{"formula": "GaAs", "sg": "F-43m", "case": "ordered alloy with P on 1 of 4 As sites, neutral Ga4As3P cell of symmetry P-43m, in tension along [111], other stresses relaxed", "xc": "r²SCAN", "E_strain at tensile strain ε = 1% [meV/atom]": 1.0, "E_strain at tensile strain ε = 2.5% [meV/atom]": 6.3, "E_strain at tensile strain ε = 5% [meV/atom]": 24.3, "E_strain at tensile strain ε = 7.5% [meV/atom]": 52.3, "E_strain at tensile strain ε = 10% [meV/atom]": 88.7, "E_strain at tensile strain ε = 12.5% [meV/atom]": 131.0}
{"formula": "aluminum nitride (AlN)", "sg": "P63mc, No. 186", "case": "ordered alloy with Mn substituting for 1 of 8 Al atoms, wurtzite structure, neutral Al7MnN8 cell of symmetry P3m1, in shear on (10-10) along [-12-10], other stresses relaxed", "xc": "r²SCAN", "elastic strain energy per atom at a shear strain of 21% [meV/atom]": 122.1, "elastic strain energy per atom at a shear strain of 21.9% [meV/atom]": 130.7, "elastic strain energy per atom at a shear strain of 22.8% [meV/atom]": 139.3, "elastic strain energy per atom at a shear strain of 24.5% [meV/atom]": 155.3}
{"formula": "aluminum (Al)", "sg": "Fm-3m, No. 225", "case": "in tension along [211], other stresses relaxed", "xc": "r²SCAN", "E_strain at tensile strain ε = 1% [meV/atom]": 0.6, "E_strain at tensile strain ε = 2.5% [meV/atom]": 3.3, "E_strain at tensile strain ε = 5% [meV/atom]": 12.5, "E_strain at tensile strain ε = 7.5% [meV/atom]": 26.3, "E_strain at tensile strain ε = 10% [meV/atom]": 43.6, "E_strain at tensile strain ε = 12.5% [meV/atom]": 63.2}
{"formula": "copper (Cu)", "sg": "Fm-3m, No. 225", "case": "in shear on (110) along [001], other stresses relaxed", "xc": "r²SCAN", "remark": "past the first instability in r2SCAN", "elastic strain energy per atom at a shear strain of 21% [meV/atom]": 126.1, "elastic strain energy per atom at a shear strain of 24.5% [meV/atom]": 162.5, "elastic strain energy per atom at a shear strain of 26.4% [meV/atom]": 181.5, "elastic strain energy per atom at a shear strain of 28% [meV/atom]": 197.2, "elastic strain energy per atom at a shear strain of 29.8% [meV/atom]": 212.9, "elastic strain energy per atom at a shear strain of 31.5% [meV/atom]": 227.6}
{"formula": "gallium(III) nitride (GaN)", "sg": "P63mc, No. 186", "case": "wurtzite structure, in tension along [2-1-10], other stresses relaxed", "xc": "r²SCAN", "E_strain at tensile strain ε = 27.5% [meV/atom]": 477.0}
{"formula": "silicon dioxide (SiO2)", "sg": "P3121, No. 152", "case": "α-quartz structure, in tension along [0001], other stresses relaxed", "xc": "r²SCAN", "remark": "past the peak, where the crystal may have given way; past the first instability in r2SCAN", "E_strain at tensile strain ε = 48.8% [meV/atom]": 1206.1}
{"formula": "Ge", "sg": "Fd-3m", "case": "in compression along [110], other stresses relaxed", "xc": "r²SCAN", "elastic strain energy per atom under a compressive strain of 12% [meV/atom]": 173.1, "elastic strain energy per atom under a compressive strain of 14% [meV/atom]": 238.1, "elastic strain energy per atom under a compressive strain of 15% [meV/atom]": 273.2, "elastic strain energy per atom under a compressive strain of 15.5% [meV/atom]": 290.8, "elastic strain energy per atom under a compressive strain of 16% [meV/atom]": 307.2}